Compound & Space group & System & Method & Remark & Ionization potential (IP) [eV] & lab value \\
\hline
SiGe & P-6m2 & (11-20) surface, 5.9 Å film, hydrogen-capped & PBE & - & 5.07 & - \\
rhombohedral ordered CdI$_{1.5}$Cl$_{0.5}$ & R-3m, No. 166 & atomically thin sheet, 2L & PBE+D3(BJ) & - & 6.29 & - \\
monoclinic ordered SnPtS$_{3.5}$Se$_{0.5}$ & Cm, No. 8 & atomically thin sheet, 2L & PBEsol & doubtful & 6.39 & - \\
rhombohedral SnSb$_{2}$Te$_{4}$ & R-3m, No. 166 & atomically thin sheet, 2L & optB88-vdW & - & 4.91 & - \\
Ga2SeS & - & sheet & RPBE & doubtful & 5.84 & - \\
trigonal Ga$_{2}$InAsSb$_{2}$ & P3m1, No. 156 & (11-20)-oriented surface, film thickness 4.3 Å & PBEsol & - & 4.97 & - \\
LiNbO3-type LiTaO$_{3}$ & - & (11-20)-oriented surface, film thickness 7.8 Å & PBE & - & 6.99 & - \\
orthorhombic InCl & Cmcm, No. 63 & (001)-oriented surface, film thickness 11.2 Å & PBEsol & - & 4.95 & - \\
GaAs & - & (110)-oriented surface, film thickness 22.4 Å & PBE & - & 4.90 & ionisation energy = 5.47 eV (single crystal, (110) face, cleaved surface, photoelectric yield spectra) \\
γ-InSe & - & atomically thin sheet, 2L & LDA & - & 5.85 & - \\
tetragonal BiSi$_{2}$NbO$_{8}$ & I-4m2, No. 119 & (100)-oriented surface, film thickness 6.8 Å & PBE & - & 6.82 & - \\
2H-WTe$_{2}$ & - & atomically thin sheet, 2L & vdW-DF-cx & - & 4.79 & - \\
Cu3In2AlO6 & C2/m & (100) surface, 14.1 Å film & PBEsol & - & 5.71 & - \\
rhombohedral GaAlO$_{3}$ & R-3, No. 148 & (0001)-oriented surface, film thickness 8.9 Å & PBEsol & - & 6.54 & - \\
InS & P-6m2 & sheet, 4 layers & LDA & - & 6.01 & - \\
wurtzite-derived MgGeN$_{2}$ & - & (010)-oriented surface, film thickness 13.3 Å & LDA & - & 5.79 & - \\